{"compound": "KScTe2", "space_group": "R3m", "method": "hybrid DFT (HSE06)", "computed Eg^dir [eV]": 2.20}
{"compound": "Ra2PbF6", "space_group": "Fmm2", "method": "DFT (r2SCAN)", "computed Eg^dir [eV]": 5.67}
{"compound": "LiSiON", "space_group": "P3m1", "method": "hybrid DFT (HSE06)", "computed Eg^dir [eV]": 6.57}
{"compound": "TiBr2F2", "space_group": "I4/mmm", "method": "hybrid DFT (HSE06)", "computed Eg^dir [eV]": 1.82}